Relaxed structures from a DFT study of Zr on Si's site near the interface of Hf0.5Zr0.5O2/SiO2 on Si(001)

They can include metastable forms and reference structures, such as a clean host or a free molecule. Learned potentials proposed many of the starting structures, and made any amorphous part.

A periodic cell (H4Hf17O130Si121Zr17), relaxed in r2SCAN:
289
Lattice="10.8885 0 0 0 10.8885 0 1.0861 -0.355 38.0228" pbc="T T T"
O 2.88 2.776 0.246
O 8.316 8.152 0.228
Si 9.459 9.309 0.281
Si 1.611 1.77 0.45
Si 1.995 7.062 0.397
Si 4.092 9.411 0.445
Si 7.218 6.986 0.507
Si 7.419 1.876 0.581
Si 9.144 3.609 0.617
Si 4.03 3.894 0.563
Si 0.231 8.173 1.562
Si 2.824 0.077 1.651
Si 8.428 0.067 1.682
Si 5.623 8.203 1.749
Si 5.675 2.805 1.834
Si 8.299 5.411 1.84
Si 2.965 5.523 1.847
Si 0.071 2.786 1.855
Si 9.775 6.826 3.03
Si 1.515 9.558 3.025
Si 4.243 1.379 3.063
Si 1.5 4.174 3.131
Si 7.012 9.601 3.05
Si 9.736 1.326 3.189
Si 4.33 6.86 3.188
Si 6.94 4.162 3.256
Si 5.618 0.03 4.433
Si 2.892 2.763 4.426
Si 2.896 8.237 4.435
Si 8.384 8.202 4.388
Si 0.219 -0.019 4.498
Si 8.348 2.736 4.495
Si 0.178 5.519 4.495
Si 5.624 5.516 4.595
Si 1.568 1.393 5.821
Si 6.968 1.385 5.817
Si 4.228 4.109 5.839
Si 9.716 4.119 5.835
Si 1.554 6.873 5.817
Si 7.044 6.882 5.848
Si 9.716 9.527 5.818
Si 4.268 9.57 5.821
Si 8.348 0.021 7.148
Si 2.925 0.05 7.196
Si 5.618 2.755 7.168
Si 11.087 2.754 7.18
Si 2.893 5.5 7.173
Si 8.369 5.482 7.205
Si 5.646 8.22 7.188
Si 11.075 8.188 7.19
Si 9.699 1.384 8.514
Si 1.549 4.141 8.532
Si 6.977 4.108 8.532
Si 4.279 6.831 8.532
Si 1.55 9.553 8.532
Si 7.015 9.577 8.544
Si 4.295 1.409 8.556
Si 9.729 6.837 8.57
Si 11.04 0.003 9.865
Si 5.676 0.054 9.901
Si 8.329 2.732 9.884
Si 2.943 2.812 9.874
Si 5.631 5.468 9.901
Si 11.082 5.47 9.918
Si 2.933 8.204 9.889
Si 8.354 8.204 9.913
Si 1.55 1.403 11.104
Si 9.669 4.107 11.226
Si 4.34 9.558 11.226
Si 7.011 1.385 11.321
Si 4.304 4.127 11.312
Si 1.57 6.844 11.251
Si 6.977 6.839 11.255
Si 9.692 9.561 11.304
Si 2.955 0.107 12.43
Si 11.048 2.678 12.462
Si 2.95 5.537 12.637
Si 8.327 5.482 12.606
Si 11.096 8.197 12.613
Si 8.314 -0.014 12.729
Si 5.665 2.751 12.695
Si 5.668 8.206 12.66
Si 1.518 4.06 13.741
Si 1.66 9.629 13.776
Si 4.269 1.327 13.961
Si 9.777 1.345 13.957
Si 9.721 6.835 13.961
Si 7.005 4.142 14.062
Si 4.245 6.937 14.073
Si 6.988 9.505 14.186
Si 2.615 2.533 15.09
Si 10.931 5.206 15.103
Si 0.549 0.203 15.196
Si 8.723 2.99 15.216
Si 3.271 8.786 15.245
Si 5.839 5.785 15.34
Si 5.081 10.418 15.277
Si 8.227 7.868 15.483
O 1.555 1.413 15.642
O 9.839 4.105 15.709
O 7.045 6.789 15.797
H 0.841 5.839 16.175
O 3.067 3.347 16.421
O 8.17 2.206 16.539
O 11.192 10.259 16.591
H 5.353 -0.036 16.677
O 5.092 5.425 16.741
O 2.476 8.646 16.703
O 8.905 8.13 16.961
Si 1.278 9.365 17.555
O 6.469 3.575 17.911
Si 7.851 2.739 18.034
Si 2.585 3.396 17.966
O 10.011 5.93 17.976
O 1.058 3.991 18.058
Si 5.3 4.668 18.146
Si 9.775 7.521 18.2
O 11.219 8.25 18.242
O 9.221 3.49 18.522
O 2.663 1.909 18.571
Si 10.498 4.518 18.634
O 3.816 4.222 18.659
O 1.976 10.263 18.703
O 7.44 1.522 18.985
O 5.934 5.606 19.303
Si 2.072 0.765 19.531
O 8.99 7.758 19.625
O 0.572 1.265 19.913
O 6.657 10.088 19.986
O 10.759 4.79 20.197
Si 7.529 0.558 20.265
O 9.125 0.267 20.443
Si 6.404 5.223 20.81
O 2.957 0.587 20.864
Si 10.386 1.036 21.074
O 7.856 4.573 21.056
Si 9.219 8.027 21.214
Hf 6.009 8.81 21.322
O 5.321 4.168 21.441
O 6.402 6.697 21.505
O 10.424 8.968 21.528
O 7.08 1.227 21.655
O 3.287 5.754 21.68
Zr 9.754 4.489 21.813
O 10.054 2.432 21.897
O 4.152 8.235 21.897
O 7.888 8.624 22.045
O 9.36 6.627 22.075
O 2.889 3.137 22.16
Si 3.925 4.36 22.2
O 1.557 7.655 22.19
O 11.014 0.283 22.369
Si 3.035 7.173 22.396
O 5.406 10.283 22.59
Hf 3.178 1.034 22.773
O 11.344 4.814 23.147
Zr 0.701 9.221 23.135
O 2.588 9.964 23.267
Zr 7.623 6.673 23.357
Hf 6.614 0.838 23.545
O 4.926 1.939 23.572
O 1.627 1.812 23.735
O 6.488 5.038 23.793
O 3.875 4.582 23.861
O 8.896 4.888 23.935
Hf 10.47 1.539 23.989
O 8.449 1.948 23.998
O 3.371 7.19 24.069
O 5.897 7.633 24.053
Zr 4.439 9.2 24.146
Hf 1.877 3.825 24.178
O 11.526 7.835 24.725
Zr 10.48 6.028 24.76
O 8.795 7.485 24.801
O 10.699 10.622 24.789
O 6.282 10.137 24.902
Zr 7.53 3.617 24.979
Hf 5.061 5.931 24.988
O 3.726 0.305 25.071
O 11.046 3.088 25.276
O 6.604 1.678 25.53
O 1.441 5.467 25.488
Zr 4.566 2.2 25.706
O 2.738 3.019 25.925
O 5.625 4.029 25.907
Hf 2.189 7.296 26.08
O 3.753 8.746 26.079
O 6.763 6.292 26.286
O 8.675 9.766 26.543
O 3.816 6.028 26.553
O 9.846 6.01 26.645
Hf 8.354 7.608 26.805
Hf 10.584 10.422 26.836
Zr 6.854 10.61 26.778
O 1.525 0.78 26.937
O 8.068 3.767 26.856
O 1.325 9.111 26.943
O 10.012 1.471 27.04
Zr 3.067 10.444 26.979
Hf 0.997 2.721 27.187
O 4.761 0.837 27.319
O 6.613 8.764 27.619
Zr 6.554 4.958 27.875
O 7.344 1.162 28.148
O 1.916 6.837 28.115
O 10.018 7.952 28.071
O 10.454 3.936 28.241
Hf 8.927 2.535 28.329
O 2.32 3.682 28.407
O 4.975 3.665 28.411
O 8.061 6.259 28.549
Zr 3.4 5.421 28.558
Hf 9.99 5.881 28.786
O 5.257 6.382 28.901
O 10.641 10.355 28.923
O 2.769 9.705 29.001
Zr 5.616 1.848 29.107
Zr 0.845 8.517 29.081
O 7.489 3.664 29.343
O 0.908 1.86 29.489
Hf 5.872 8.287 29.472
O 5.468 10.405 29.617
O 3.767 1.452 29.881
O 11.062 6.925 30.2
O 9.223 1.859 30.265
Hf 2.409 2.898 30.337
O 2.944 5.031 30.445
O 7.407 8.141 30.572
Hf 3.708 10.359 30.592
Zr 10.887 0.471 30.687
O 9.57 4.682 30.848
O 6.069 2.391 30.962
O 4.501 8.47 30.971
O 11.675 9.365 31.012
Zr 8.033 3.207 31.298
O 2.011 0.874 31.689
O 1.085 3.659 31.752
Si 10.622 4.491 32.062
O 3.635 3.329 32.183
Si 7.665 8.264 32.17
O 6.82 4.548 32.323
O 2.392 7.192 32.31
Hf 11.156 7.829 32.265
O 9.712 0.222 32.371
O 9.163 7.775 32.41
Zr 2.596 5.139 32.569
O 7.391 9.827 32.569
O 7.537 1.706 32.745
O 11.241 5.796 32.746
O 3.116 9.761 32.731
Zr 5.365 2.621 32.817
O 4.376 0.912 32.939
O 4.617 5.927 32.926
O 6.461 7.376 32.91
Si 8.249 0.247 33.049
Hf 4.079 7.927 32.993
Si 2.821 0.434 33.062
O 9.8 3.556 33.151
Si 6.225 5.649 33.393
O 11.227 8.761 34.026
O 5.444 4.15 34.35
O 2.096 0.868 34.411
O 2.425 5.233 34.54
O 7.348 5.805 34.59
O 8.117 0.184 34.688
Si 10.076 3.478 34.805
O 3.504 7.61 34.898
O 11.594 2.923 35.151
O 6.178 1.98 35.327
O 8.879 2.568 35.367
O 9.779 4.959 35.361
O 9.331 7.504 35.38
Si 2.071 2.051 35.524
O 3.574 2.747 35.455
Si 2.496 6.495 35.544
Si 10.812 8.202 35.473
Si 7.741 1.447 35.616
Si 8.598 6.075 35.57
Si 5.127 3.247 35.663
O 11.91 7.087 35.876
O 10.819 9.293 36.714
O 1.974 1.348 36.982
O 5.527 3.963 37.038
O 2.92 5.903 37.011
O 7.964 5.985 37.069
O 7.842 1.044 37.166
H 10.707 3.691 37.312
H 5.816 9.631 37.253
O 4.088 7.924 38.001

A periodic cell (H4Hf17O130Si121Zr17), relaxed in r2SCAN:
289
Lattice="10.8885 0 0 0 10.8885 0 1.0861 -0.355 38.0228" pbc="T T T"
O 8.303 8.127 0.215
O 2.832 2.717 0.283
Si 9.453 9.277 0.28
Si 1.987 7.034 0.404
Si 1.562 1.714 0.487
Si 7.191 6.974 0.496
Si 4.078 9.387 0.462
Si 7.455 1.817 0.619
Si 9.141 3.577 0.646
Si 3.991 3.84 0.553
Si 0.219 8.138 1.567
Si 2.8 0.036 1.673
Si 8.448 0.02 1.728
Si 5.658 2.753 1.805
Si 8.272 5.388 1.829
Si 2.954 5.483 1.846
Si 5.613 8.182 1.762
Si 0.057 2.758 1.897
Si 9.754 6.792 3.029
Si 1.499 9.515 3.042
Si 4.233 1.344 3.065
Si 1.496 4.148 3.147
Si 7.006 9.565 3.071
Si 9.738 1.289 3.23
Si 6.919 4.118 3.237
Si 4.32 6.822 3.188
Si 5.606 0 4.441
Si 2.888 2.732 4.433
Si 2.887 8.196 4.442
Si 8.376 8.166 4.4
Si 8.33 2.706 4.499
Si 0.162 5.49 4.499
Si 0.221 10.832 4.524
Si 5.615 5.476 4.59
Si 1.568 1.363 5.833
Si 6.953 1.357 5.824
Si 4.22 4.079 5.845
Si 9.702 4.088 5.838
Si 1.539 6.841 5.823
Si 7.033 6.842 5.849
Si 4.258 9.536 5.825
Si 9.705 9.494 5.83
Si 2.921 0.018 7.205
Si 8.337 -0.007 7.152
Si 5.608 2.726 7.176
Si 11.077 2.724 7.181
Si 2.881 5.468 7.176
Si 8.36 5.45 7.211
Si 5.637 8.186 7.189
Si 11.066 8.158 7.199
Si 9.689 1.356 8.516
Si 1.538 4.112 8.534
Si 6.968 4.079 8.537
Si 4.268 6.801 8.533
Si 1.542 9.524 8.537
Si 7.004 9.547 8.545
Si 4.287 1.38 8.563
Si 9.719 6.807 8.575
Si 5.67 0.026 9.904
Si 11.031 -0.024 9.867
Si 8.321 2.704 9.886
Si 2.933 2.784 9.876
Si 5.621 5.441 9.901
Si 11.073 5.442 9.921
Si 2.925 8.177 9.89
Si 8.345 8.177 9.914
Si 1.54 1.377 11.106
Si 9.659 4.08 11.226
Si 4.33 9.533 11.226
Si 7.003 1.358 11.322
Si 4.295 4.101 11.312
Si 1.561 6.819 11.252
Si 6.966 6.814 11.254
Si 9.683 9.536 11.304
Si 2.947 0.082 12.431
Si 11.04 2.653 12.461
Si 2.943 5.513 12.636
Si 8.317 5.459 12.602
Si 11.089 8.174 12.611
Si 8.307 -0.038 12.729
Si 5.657 2.726 12.694
Si 5.659 8.183 12.657
Si 1.509 4.037 13.737
Si 1.65 9.606 13.777
Si 4.261 1.303 13.96
Si 9.769 1.323 13.956
Si 9.711 6.812 13.956
Si 6.994 4.122 14.059
Si 4.235 6.918 14.069
Si 6.978 9.483 14.183
Si 2.608 2.512 15.086
Si 10.924 5.186 15.096
Si 0.542 0.184 15.196
Si 8.716 2.973 15.207
Si 3.262 8.765 15.245
Si 5.829 5.768 15.333
Si 5.073 10.396 15.276
Si 8.217 7.847 15.474
O 1.548 1.394 15.643
O 9.833 4.085 15.705
O 7.038 6.766 15.796
H 0.836 5.821 16.167
O 3.062 3.332 16.413
O 8.161 2.193 16.531
O 11.185 10.242 16.592
H 5.346 -0.059 16.677
O 5.072 5.416 16.733
O 2.47 8.629 16.706
O 8.899 8.117 16.95
Si 1.271 9.347 17.555
O 6.47 3.583 17.899
Si 7.844 2.735 18.021
Si 2.58 3.381 17.957
O 10.001 5.915 17.962
O 1.053 3.976 18.052
Si 5.29 4.663 18.136
Si 9.766 7.506 18.188
O 11.21 8.232 18.24
O 9.217 3.475 18.517
O 2.658 1.892 18.558
Si 10.492 4.506 18.622
O 3.81 4.205 18.654
O 1.965 10.246 18.705
O 7.418 1.519 18.967
O 5.916 5.606 19.293
Si 2.065 0.754 19.523
O 8.975 7.743 19.61
O 0.569 1.262 19.907
O 6.652 10.082 19.962
Si 7.521 0.553 20.241
O 10.753 4.787 20.184
O 9.118 0.267 20.414
Si 6.393 5.223 20.797
O 2.951 0.582 20.857
O 7.846 4.576 21.042
Si 10.372 1.035 21.058
Si 9.209 8.024 21.196
Hf 6.002 8.809 21.299
O 5.317 4.166 21.434
O 6.39 6.698 21.493
O 10.416 8.966 21.501
O 7.077 1.224 21.631
O 3.282 5.753 21.665
Zr 9.744 4.49 21.797
O 10.041 2.432 21.88
O 4.146 8.236 21.887
O 7.878 8.625 22.027
O 2.878 3.142 22.149
O 9.35 6.629 22.065
Si 3.92 4.36 22.19
O 1.549 7.656 22.165
O 10.985 0.278 22.359
Si 3.026 7.172 22.377
O 5.398 10.286 22.562
Hf 3.165 1.036 22.764
O 11.329 4.823 23.13
Zr 0.688 9.217 23.113
O 2.571 9.962 23.247
Zr 7.613 6.677 23.343
Hf 6.604 0.845 23.517
O 4.92 1.95 23.545
O 1.608 1.818 23.713
O 6.476 5.043 23.788
O 3.867 4.582 23.851
O 8.882 4.891 23.923
Hf 10.455 1.541 23.974
O 8.435 1.954 23.982
O 3.359 7.187 24.049
O 5.888 7.636 24.041
Zr 4.432 9.198 24.113
Hf 1.862 3.833 24.152
O 11.509 7.833 24.699
Zr 10.462 6.029 24.751
O 8.778 7.491 24.79
O 10.688 10.631 24.785
O 6.273 10.148 24.873
O 3.711 0.318 25.026
Zr 7.516 3.624 24.967
Hf 5.053 5.938 24.984
O 11.033 3.098 25.257
O 6.592 1.685 25.51
O 1.426 5.47 25.472
Zr 4.554 2.222 25.672
O 2.724 3.026 25.9
O 5.608 4.034 25.905
O 3.738 8.752 26.041
Hf 2.175 7.305 26.051
O 6.746 6.307 26.288
O 3.8 6.038 26.537
O 8.661 9.787 26.537
O 9.828 6.021 26.636
Zr 6.851 -0.237 26.739
O 8.054 3.781 26.84
Hf 8.337 7.631 26.795
Hf 10.573 10.44 26.832
O 1.514 0.8 26.94
O 1.312 9.129 26.903
Zr 3.055 10.458 26.926
O 10.006 1.49 27.033
Hf 0.988 2.746 27.162
O 4.733 0.855 27.283
O 6.556 8.815 27.58
Zr 6.563 4.978 27.894
O 10.023 7.976 28.037
O 7.314 1.2 28.142
O 1.905 6.852 28.083
O 10.459 3.955 28.223
Hf 8.913 2.56 28.318
O 2.334 3.692 28.383
O 5 3.687 28.459
Zr 3.399 5.447 28.541
O 8.057 6.322 28.535
Hf 9.98 5.901 28.774
O 5.245 6.421 28.894
O 2.783 9.684 28.938
O 10.645 10.366 28.927
Zr 0.854 8.531 29.044
Zr 5.562 1.802 29.11
O 7.605 3.802 29.344
Hf 5.826 8.351 29.433
O 0.9 1.892 29.511
O 5.395 10.446 29.617
O 3.721 1.456 29.902
O 9.223 1.876 30.246
O 11.065 6.963 30.179
Hf 2.401 2.952 30.322
O 2.872 5.107 30.418
O 7.44 8.3 30.435
Hf 3.606 10.35 30.582
Zr 10.9 0.498 30.682
O 6.158 2.42 30.888
O 9.64 4.702 30.868
O 4.485 8.505 30.978
O 0.911 9.396 30.986
Zr 8.085 3.252 31.285
O 2.017 0.894 31.717
O 1.129 3.675 31.816
Si 7.737 8.418 32.019
O 3.685 3.404 32.062
Si 10.662 4.512 32.105
Hf 11.21 7.86 32.234
O 6.871 4.648 32.263
O 2.437 7.208 32.311
O 9.22 7.915 32.277
O 9.749 0.304 32.38
O 7.419 9.948 32.467
Zr 2.651 5.148 32.571
O 7.548 1.783 32.77
Zr 5.38 2.646 32.757
O 11.268 5.84 32.754
O 6.571 7.487 32.757
O 3.156 9.814 32.761
Si 8.276 0.329 33.042
O 4.722 5.985 33.014
Hf 4.067 7.979 33.021
Si 2.798 0.476 33.113
O 4.327 1.026 33.096
O 9.811 3.578 33.173
Si 6.366 5.862 33.216
O 11.235 8.754 34.014
O 1.992 0.829 34.441
O 5.428 3.858 34.359
O 2.453 5.228 34.528
O 7.298 5.871 34.549
O 8.14 0.17 34.666
Si 10.021 3.461 34.84
O 3.459 7.634 34.902
O 11.528 2.894 35.212
O 9.31 7.505 35.336
O 8.8 2.567 35.376
O 9.71 4.949 35.375
Si 2.48 6.487 35.544
Si 10.8 8.185 35.455
O 6.152 1.775 35.579
Si 1.987 1.986 35.589
O 3.485 2.652 35.561
Si 8.553 6.092 35.557
Si 7.748 1.365 35.683
Si 5.08 3.05 35.703
O 11.874 7.042 35.843
O 10.816 9.258 36.71
O 1.878 1.264 37.041
O 5.453 3.894 37.028
O 2.893 5.898 37.009
O 7.901 6.017 37.044
O 8.032 0.885 37.187
H 10.707 3.637 37.336
H 5.801 9.615 37.273
O 4.086 7.891 38.012

A periodic cell (H4Hf17O130Si121Zr17, charge -1, net moment 1 μB), relaxed in r2SCAN:
289
Lattice="10.8885 0 0 0 10.8885 0 1.0861 -0.355 38.0228" pbc="T T T"
O 3.005 8.247 -0.001
O 8.305 8.125 0.218
O 2.834 2.717 0.284
Si 9.453 9.277 0.293
Si 1.989 7.037 0.418
Si 1.565 1.713 0.5
Si 7.192 6.975 0.51
Si 4.081 9.386 0.481
Si 7.458 1.815 0.637
Si 3.991 3.841 0.565
Si 9.142 3.574 0.665
Si 0.22 8.139 1.58
Si 2.801 0.036 1.688
Si 8.45 0.019 1.744
Si 5.658 2.755 1.816
Si 8.272 5.388 1.842
Si 5.616 8.18 1.779
Si 0.06 2.755 1.911
Si 2.955 5.484 1.858
Si 9.755 6.792 3.042
Si 4.235 1.345 3.08
Si 1.5 9.516 3.056
Si 7.01 9.564 3.088
Si 9.741 1.287 3.245
Si 1.497 4.147 3.162
Si 4.32 6.822 3.203
Si 6.917 4.119 3.251
Si 2.89 2.732 4.445
Si 8.379 8.164 4.412
Si 5.608 0.001 4.452
Si 8.33 2.705 4.505
Si 0.163 5.49 4.51
Si 2.887 8.197 4.451
Si 0.224 10.83 4.537
Si 5.615 5.476 4.602
Si 1.571 1.363 5.845
Si 6.956 1.358 5.834
Si 9.701 4.087 5.846
Si 1.541 6.841 5.833
Si 4.258 9.535 5.834
Si 9.708 9.492 5.843
Si 4.222 4.078 5.857
Si 7.035 6.842 5.861
Si 2.924 0.018 7.21
Si 8.339 -0.007 7.154
Si 5.611 2.725 7.18
Si 11.078 2.724 7.183
Si 8.361 5.449 7.215
Si 2.882 5.468 7.179
Si 5.638 8.186 7.192
Si 11.069 8.156 7.205
Si 9.69 1.356 8.518
Si 1.539 4.112 8.537
Si 6.97 4.078 8.541
Si 4.269 6.802 8.536
Si 1.545 9.524 8.543
Si 7.006 9.547 8.547
Si 4.289 1.379 8.568
Si 9.721 6.805 8.579
Si 5.672 0.024 9.902
Si 11.032 -0.023 9.863
Si 8.323 2.704 9.883
Si 2.934 2.785 9.871
Si 5.622 5.441 9.897
Si 11.075 5.441 9.919
Si 2.929 8.176 9.888
Si 8.347 8.177 9.91
Si 1.543 1.376 11.101
Si 9.662 4.079 11.224
Si 1.564 6.818 11.249
Si 6.969 6.814 11.249
Si 4.334 9.53 11.226
Si 7.006 1.357 11.318
Si 4.296 4.1 11.308
Si 9.684 9.536 11.299
Si 2.949 0.082 12.421
Si 11.042 2.651 12.452
Si 2.945 5.513 12.629
Si 8.319 5.459 12.591
Si 11.09 8.175 12.603
Si 8.31 -0.039 12.722
Si 5.659 2.727 12.684
Si 5.661 8.18 12.651
Si 1.511 4.036 13.729
Si 1.652 9.607 13.77
Si 9.772 1.322 13.95
Si 9.713 6.811 13.947
Si 4.262 1.304 13.95
Si 6.997 4.122 14.047
Si 4.237 6.917 14.065
Si 6.982 9.48 14.175
Si 2.61 2.511 15.077
Si 10.924 5.184 15.085
Si 0.545 0.185 15.188
Si 8.717 2.975 15.195
Si 3.265 8.767 15.236
Si 5.833 5.766 15.325
Si 5.075 10.396 15.262
Si 8.22 7.844 15.466
O 1.551 1.394 15.639
O 9.834 4.086 15.701
O 7.041 6.764 15.795
H 0.834 5.818 16.159
O 3.064 3.327 16.41
O 8.158 2.199 16.521
O 11.19 10.246 16.591
H 5.347 -0.06 16.664
O 5.084 5.407 16.729
O 2.477 8.634 16.703
O 8.903 8.112 16.946
Si 1.276 9.351 17.551
O 6.469 3.572 17.915
Si 7.848 2.729 18.016
Si 2.583 3.376 17.953
O 10.008 5.913 17.964
O 1.056 3.971 18.053
Si 5.293 4.659 18.135
Si 9.772 7.505 18.183
O 11.215 8.234 18.235
O 9.219 3.472 18.513
O 2.664 1.89 18.561
O 3.81 4.205 18.65
Si 10.495 4.502 18.621
O 1.968 10.245 18.708
O 7.433 1.504 18.955
O 5.916 5.603 19.295
Si 2.074 0.752 19.529
O 8.982 7.74 19.608
O 0.578 1.261 19.915
O 6.662 10.072 19.955
Si 7.532 0.541 20.233
O 10.751 4.779 20.185
O 9.13 0.258 20.404
Si 6.394 5.218 20.798
O 2.959 0.584 20.863
O 7.847 4.569 21.041
Si 10.376 1.031 21.059
Si 9.213 8.018 21.194
Hf 6.005 8.804 21.295
O 5.318 4.162 21.438
O 6.393 6.691 21.495
O 10.421 8.959 21.501
O 7.093 1.213 21.623
O 3.286 5.746 21.68
Zr 9.744 4.485 21.801
O 10.041 2.429 21.877
O 4.146 8.23 21.879
O 7.883 8.619 22.023
O 9.351 6.623 22.065
O 2.88 3.14 22.157
Si 3.926 4.354 22.203
O 1.551 7.65 22.169
O 10.979 0.274 22.364
Si 3.029 7.17 22.382
O 5.416 10.273 22.555
Hf 3.173 1.04 22.777
O 11.327 4.819 23.133
Zr 0.691 9.216 23.114
O 2.572 9.959 23.241
Zr 7.612 6.675 23.346
Hf 6.617 0.841 23.512
O 4.946 1.95 23.521
O 1.603 1.818 23.718
O 6.472 5.042 23.796
O 3.874 4.57 23.867
O 8.879 4.892 23.927
Hf 10.455 1.541 23.979
O 8.438 1.957 23.98
O 5.889 7.635 24.04
O 3.361 7.187 24.052
Zr 4.433 9.203 24.115
Hf 1.862 3.83 24.162
O 11.508 7.838 24.7
Zr 10.461 6.032 24.751
O 8.776 7.496 24.79
O 10.689 10.633 24.792
O 6.272 10.149 24.874
O 3.714 0.325 25.004
Zr 7.506 3.62 24.972
Hf 5.053 5.943 24.996
O 11.026 3.103 25.26
O 6.592 1.69 25.504
O 1.424 5.478 25.472
Zr 4.536 2.221 25.651
O 2.706 3.042 25.919
O 5.61 4.049 25.933
O 3.737 8.755 26.041
Hf 2.171 7.314 26.058
O 6.74 6.328 26.293
O 3.794 6.048 26.546
O 8.653 9.798 26.543
O 9.832 6.035 26.638
Zr 6.826 -0.224 26.744
O 8.057 3.795 26.841
Hf 8.334 7.647 26.796
Hf 10.565 10.444 26.837
O 1.506 0.809 26.95
O 1.308 9.136 26.908
Zr 3.059 10.475 26.918
O 10.001 1.496 27.038
Hf 0.985 2.754 27.167
O 4.758 0.839 27.284
O 6.559 8.821 27.59
Zr 6.557 4.989 27.893
O 10.021 7.992 28.039
O 7.316 1.215 28.145
O 1.894 6.858 28.088
O 10.455 3.967 28.229
Hf 8.91 2.57 28.317
O 2.323 3.707 28.396
O 4.985 3.726 28.49
O 8.06 6.329 28.536
Zr 3.402 5.456 28.55
Hf 9.983 5.915 28.769
O 5.244 6.44 28.899
O 2.78 9.693 28.942
O 10.643 10.376 28.936
Zr 0.856 8.542 29.047
Zr 5.557 1.825 29.093
O 7.592 3.804 29.345
Hf 5.827 8.364 29.439
O 0.897 1.901 29.522
O 5.398 10.456 29.63
O 3.718 1.468 29.893
O 9.221 1.883 30.249
O 11.059 6.976 30.185
Hf 2.399 2.962 30.326
O 2.867 5.123 30.429
O 7.441 8.306 30.445
Hf 3.609 10.362 30.581
Zr 10.898 0.506 30.687
O 6.153 2.416 30.889
O 9.632 4.705 30.879
O 4.481 8.511 30.984
O 0.907 9.405 30.994
Zr 8.077 3.254 31.282
O 2.021 0.903 31.721
O 1.126 3.681 31.822
Si 7.735 8.425 32.029
O 3.681 3.413 32.066
Si 10.656 4.516 32.114
Hf 11.207 7.868 32.239
O 6.865 4.652 32.268
O 2.433 7.216 32.319
O 9.217 7.921 32.289
O 9.745 0.312 32.386
O 7.417 9.954 32.478
Zr 2.643 5.156 32.577
O 7.546 1.791 32.776
Zr 5.378 2.657 32.755
O 11.265 5.846 32.758
O 6.569 7.492 32.766
O 3.16 9.823 32.767
O 4.72 5.99 33.023
Hf 4.065 7.986 33.025
Si 8.273 0.338 33.05
Si 2.801 0.484 33.118
O 4.328 1.036 33.106
O 9.813 3.582 33.188
Si 6.364 5.866 33.224
O 11.231 8.759 34.022
O 1.993 0.836 34.445
O 5.433 3.856 34.369
O 2.453 5.237 34.535
O 7.299 5.874 34.555
O 8.139 0.178 34.674
Si 10.022 3.465 34.854
O 3.459 7.642 34.908
O 11.529 2.897 35.226
O 9.309 7.508 35.343
O 8.8 2.572 35.388
O 9.71 4.955 35.388
Si 10.798 8.19 35.464
O 6.154 1.776 35.599
Si 1.989 1.988 35.6
O 3.486 2.656 35.568
Si 8.551 6.096 35.568
Si 2.481 6.494 35.553
Si 7.75 1.369 35.699
Si 5.082 3.051 35.715
O 11.873 7.046 35.846
O 10.816 9.26 36.72
O 1.883 1.262 37.049
O 5.451 3.9 37.037
O 2.894 5.906 37.017
O 7.897 6.022 37.053
O 8.042 0.884 37.199
H 5.806 9.616 37.292
H 10.704 3.632 37.352
